First-principles data

GaSnIO6 (space group P312) by DFT (PBEsol) → lowest optical phonon at the zone centre (negative if imaginary) 78.73 cm⁻¹
Hf4S5Te3 (space group Pm), under uniaxial strain of +0.8% in the [100] direction by HISS+SOC (remark: doubtful) → theoretical band gap 0.44 eV
Cs2K2TiTe4 (space group C222) by HSE06 hybrid DFT (remark: doubtful: it includes the strain energy of another functional's geometry) → formation energy -1.08 eV per atom
ScPt2Ga4 (space group R-3m) by SevenNet-0 (machine-learned potential) → shear modulus (Hill average) 16.23 GPa, Young's modulus (Hill average) 46.51 GPa, elastic constant C11 162.2 GPa, elastic constant C12 114.3 GPa, elastic constant C13 91.05 GPa, elastic constant C33 137.6 GPa
YRhF6 (space group R-3) by DFT (PBEsol) (remark: doubtful) → mean electron effective mass 1.43 electron masses
BaSrGe4P4 (space group P2/m) by rVV10 → volume 24.2 Å³ per atom
TaMo2N3 (space group R32) by OFR2 → formation energy -0.83 eV per atom
Cs2ThI2Br4 (space group C2/m) by r2SCAN meta-GGA → density 4.579 g/cm³, mean distance to the nearest neighbour 3.127 Å, lattice constant a 14.58 Å, lattice constant b 8.067 Å, lattice constant c 6.605 Å, β of the conventional cell 90.95 °
Ca2MgAsSb (space group Cmc2_1) by SevenNet-0 (machine-learned potential) → bulk modulus 36 GPa
Cd6S5Te (space group Cm) by vdW-DF (remark: doubtful: it includes the strain energy of another functional's geometry) → formation energy -0.70 eV per atom
SrMgNBr (space group R-3m) by DFT-LDA → lowest optical phonon at the zone centre (negative if imaginary) 45.44 cm⁻¹
AgInSTe (space group I2_12_12_1) by MACE-MPA-0 (machine-learned potential) → shear modulus (Hill average) 11.83 GPa, Young's modulus (Hill average) 32.28 GPa, Poisson's ratio (Hill average) 0.364, longitudinal speed of sound in a polycrystal 3.232 km/s, transverse speed of sound in a polycrystal 1.493 km/s, elastic Debye temperature 161.3 K
Cs3K2AuSb2 (space group R-3m) by PBE0 → theoretical band gap 2.26 eV
VMoP2 (space group Pmm2), (3,3) superlattice by HSE06 hybrid DFT → theoretical band gap 0.00 eV
Ga4Al2Sb3P3 (space group P3m1) by HISS → theoretical smallest direct gap 0.527 eV, hole mass (harmonic mean over directions) 0.228 m_e
hafnium zirconate (HfZrO4) (space group Pmn2_1), ε = +3% along [100], all other strain components zero by HSE06+BSE → refractive index at 589 nm with excitons 2.418